DFT results

Ga2Ti7O6 (C2/m), (010) surface, ending in Ga2Ti7O6 over Ga2Ti7O6
functional: r²SCAN
outer atoms move out from slab middle (Ga): 0.12 Å

monoclinic Y₅BiTe₅ (C2/m), (101) face, outermost layer Y₅BiTe₅, subsurface Y₅BiTe₅
functional: r2SCAN+rVV10
outer atoms move out from slab middle (Bi): 0.30 Å

monoclinic MnPdSb₄ (P2/m), (101) face, outermost layer Sb, subsurface Sb and MnPd
functional: r²SCAN
outer atoms move out from slab middle (Sb): -0.10 Å

rhombohedral Sc₂CF₂ (R3̄m), (0001) face, outermost layer F, subsurface Sc
functional: r2SCAN+rVV10
outer atoms move out from slab middle (F): 0.00 Å

tetragonal HfRh₄Zn₂Si (P4/mmm), (112) face, outermost layer 2 Rh, subsurface HfZn₂Si
functional: r²SCAN
outer atoms move out from slab middle (Rh): -0.10 Å

mcbirneyite (copper(II) orthovanadate), (001) face, outermost layer O, subsurface O and Cu
functional: r²SCAN
outer atoms move out from slab middle (O): -0.07 Å

β-tungsten monoboride, (001) face, outermost layer WB, subsurface WB
functional: r²SCAN
outer atoms move out from slab middle (W): -0.14 Å
outer atoms move out from slab middle (B): -0.01 Å

cubic Ru₂AlSn (Fm3̄m), (100) face, outermost layer a half layer of AlSn, subsurface 2 Ru
functional: r²SCAN
outer atoms move out from slab middle (Al): -0.38 Å
outer atoms move out from slab middle (Sn): -0.09 Å

tetragonal tungsten bronze Ba₃Nb₅O₁₅, (101) face, outermost layer O (out of NbO₂), subsurface Nb (out of NbO₂), 2 O (out of NbO₂), BaO₂, NbO (out of NbO₂), BaNbO₃ and NbO₂
functional: r²SCAN
outer atoms move out from slab middle (O): 0.36 Å

BaAl2Se4 (Cccm), (001) surface, ending in half a plane of Ba over Se
functional: r2SCAN+rVV10
outer atoms move out from slab middle (Ba): -0.54 Å

SmOs2 (P63/mmc), (10-11) surface, ending in half a plane of Os over SmOs
functional: r²SCAN
outer atoms move out from slab middle (Os): -0.35 Å

Ba4Bi3O10 (I4/mmm), (001) surface, ending in O over Ba
functional: r²SCAN
outer atoms move out from slab middle (O): -0.04 Å

monoclinic diantimony trisulfide (P2₁/m), (011) face, outermost layer 2 Sb, subsurface S
functional: r2SCAN+rVV10
outer atoms move out from slab middle (Sb): -0.27 Å

monoclinic Sr₃Fe₂O₈ (C2/m), (110) face, outermost layer a half layer of Sr, subsurface Sr and O
functional: r²SCAN
outer atoms move out from slab middle (Sr): -0.53 Å

tetragonal Ca₂InGaN₂ (P4mm), (110) face, outermost layer Ca₂InGaN₂, subsurface Ca₂InGaN₂
functional: r²SCAN
outer atoms move out from slab middle (Ca): -0.08 Å
outer atoms move out from slab middle (Ga): 0.13 Å
outer atoms move out from slab middle (N): -0.10 Å
outer atoms move out from slab middle (In): 0.17 Å

monoclinic PbBiVO₅ (C2/m), (111̄) face, outermost layer Pb, subsurface O
functional: r²SCAN
outer atoms move out from slab middle (Pb): 0.17 Å

orthorhombic NiFeO(PO₄) (Pnma), (100) face, outermost layer O, subsurface FeO₂P
functional: r2SCAN+U
outer atoms move out from slab middle (O): 0.20 Å

tetragonal Sr₅Sb₃F (I4/mcm), (001) face, outermost layer a half layer of SbF, subsurface 2 Sr
functional: r2SCAN+rVV10
outer atoms move out from slab middle (Sb): -0.42 Å
outer atoms move out from slab middle (F): -0.10 Å

rhombohedral InCrF₆ (R3̄), (101̄4) face, outermost layer F, subsurface F and InCrF₂
functional: r2SCAN+U
outer atoms move out from slab middle (F): 0.43 Å

tetragonal Hg₂Cd₂ZnTe₅ (I4̄m2), (100) face, outermost layer Hg₂Cd₂ZnTe₅, subsurface Hg₂Cd₂ZnTe₅
functional: r2SCAN+rVV10
outer atoms move out from slab middle (Zn): -0.64 Å
outer atoms move out from slab middle (Hg): -0.56 Å

SbOCl (P21/c), (010) surface, ending in Sb over O
functional: r²SCAN
outer atoms move out from slab middle (Sb): -0.20 Å

SrHf4(AsO4)6 (R-3), (10-14) surface, ending in O over Hf2O2
functional: r²SCAN
outer atoms move out from slab middle (O): -0.02 Å

Zr3C2S (P63/mmc), (10-10) surface, ending in 0.5 S (out of ZrS) over Zr (out of ZrC), C (out of ZrC), ZrS0.5 (out of ZrS) and ZrC
functional: r²SCAN
outer atoms move out from slab middle (S): 0.04 Å

trigonal CaSc₂S₃ (P3̄m1), (101̄2) face, outermost layer ScS, subsurface CaS
functional: r²SCAN
outer atoms move out from slab middle (Sc): -0.25 Å
outer atoms move out from slab middle (S): 0.09 Å